| compound | case | functional | remark | barrier height measured from the adsorbed state [eV] | relative energy of the transition state, with the separated reactants as zero [eV] | transition-state energy relative to the adsorbed products [eV] | overall barrier height with desorption, max(Ej − Ei) for state j after state i [eV] |
|---|---|---|---|---|---|---|---|
| α-cristobalite SiO2(101) with 4.9 F per nm² | ligand transfer F* + HfCl4 → Cl* + HfFCl3, which hands Cl to a top Si atom (originally bonded to 3 O and 1 F), 1.63 nm² cell | r²SCAN+rVV10 | this method missed its lab check on barriers; a higher saddle may lie on the way | 0.99 | 0.54 | 0.71 | 0.99 |